| formula | system | functional | remark | thermodynamic transition level ε(+1/0) relative to the Si valence band maximum [eV] |
|---|---|---|---|---|
| a Si dangling bond (backed by two Si and one O) near the interface of SiO2 on Si(001) under 1.5% biaxial tension | 0.8 Å into the Si from interface 2 | DFT-r2SCAN | one site in one model; the same calculation in HSE06 failed its lab check | 0.17 |